Calculated properties

- fluorine substituting for oxygen in amorphous indium gallium zinc oxide (In:Ga:Zn = 2:1:2), on O site, pre-defect bond distances to Ga/In/In = 1.90/2.04/2.11 Å: HISS (remark: a learned potential made the glass; not checked against measurements; one site in one model) ΔE for filling V_O with ½F₂ (q = 0 → +1, EF = E_CBM, negative if favorable) -4.52 eV, ΔE for filling V_O with ½F₂ (q = +2 → +1, EF = E_CBM, negative if favorable) -4.72 eV
- amorphous gallium zinc oxide (1:5 Ga:Zn) with one O replaced by F, in place of an O atom that had two Ga neighbors at 1.80 and 1.82 Å and one Zn neighbor at 1.96 Å: HISS (remark: a learned potential made the glass; not checked against measurements; one site in one model; includes a lasting rearrangement of the glass) ΔE for filling V_O with ½F₂ (q = 0 → +1, EF = E_CBM, negative if favorable) -4.26 eV, ΔE for filling V_O with ½F₂ (q = +2 → +1, EF = E_CBM, negative if favorable) -6.76 eV
- amorphous gallium zinc oxide (1:2 Ga:Zn) with one O replaced by N, per-site values, averaged: DFT-r2SCAN (remark: a learned potential made the glass; not checked against measurements, and a related check on crystals missed) ΔE for filling V_O with ½N₂ (q = 0 → -1, EF = E_CBM, negative if favorable) 0.03 eV, ΔE for filling V_O with ½N₂ (q = +2 → -1, EF = E_CBM, negative if favorable) -0.39 eV
- fluorine substituting for oxygen in amorphous indium gallium zinc oxide (In:Ga:Zn = 4:1:1), O site, d(O–In) = 2.05, 2.18, 2.26, 2.46 Å in the pristine structure: DD-PBE0 (remark: a learned potential made the glass; not checked against measurements; one site in one model) ΔE for filling V_O with ½F₂ (q = +2 → +1, EF = E_CBM, negative if favorable) -3.88 eV
- Cl on O's site in amorphous In-Ga-Zn oxide (In:Ga:Zn = 3:1:1), at an O site originally bonded to Ga at 1.83 Å, In at 2.07 Å, In at 2.20 Å: DD-PBE0 (remark: a learned potential made the glass; not checked against measurements; one site in one model; includes a lasting rearrangement of the glass) ΔE for filling V_O with ½Cl₂ (q = 0 → +1, EF = E_CBM, negative if favorable) -1.83 eV, ΔE for filling V_O with ½Cl₂ (q = +2 → +1, EF = E_CBM, negative if favorable) -2.66 eV
- chlorine substituting for oxygen in amorphous indium gallium zinc oxide (In:Ga:Zn = 10:1:1), per-site values, averaged: DD-PBE0 (remark: a learned potential made the glass; not checked against measurements; the sites that gave a value needn't be typical) ΔE for filling V_O with ½Cl₂ (q = 0 → +1, EF = E_CBM, negative if favorable) -1.64 eV
- F on O's site in amorphous Ga-Zn oxide (Ga:Zn = 1:1), at an O site originally bonded to Ga at 1.85 Å, Ga at 1.89 Å, Zn at 2.12 Å, Zn at 2.25 Å: DD-PBE0 (remark: a learned potential made the glass; not checked against measurements; one site in one model) ΔE for filling V_O with ½F₂ (q = 0 → +1, EF = E_CBM, negative if favorable) -3.59 eV, ΔE for filling V_O with ½F₂ (q = +2 → +1, EF = E_CBM, negative if favorable) -5.67 eV
- amorphous gallium zinc oxide (2:1 Ga:Zn) with one O replaced by F, per-site values, averaged: DD-PBE0 (remark: a learned potential made the glass; not checked against measurements) ΔE for filling V_O with ½F₂ (q = 0 → +1, EF = E_CBM, negative if favorable) -3.50 eV, ΔE for filling V_O with ½F₂ (q = +2 → +1, EF = E_CBM, negative if favorable) -5.51 eV